Mg3Zn3S4Se2 (No. 156) by MACE-MPA-0 (machine-learned potential) → elastic constant C44 17.39 GPa, ν (Hill average) 0.330